We ran BEEF-vdW on rev-vdW-DF2 geometries on an ordered monolayer of the amine C8H19N (R-NH2 → RNH2*, R = octyl) on Cu(100) (clean surface) (5.26 molecules per nm², 2 per cell) (remark: not checked against measurements) and found that its reaction energy per molecule (from the uncoated surface and the gas, negative if favourable) is -0.80 eV and its work function of the uncoated surface is 4.74 eV.